Within DD-r²SCANH with spin-orbit coupling, hexagonal InGa3Se4 in P63mc is found to have a DD-r2SCANH minimum direct gap minus fundamental gap of 0.00 eV.
Within r²SCAN, La5GeSe4 in I4/m (remark: 93% if the elements aren't told apart) is found to have a largest {hkl} Wulff area fraction of 58 %.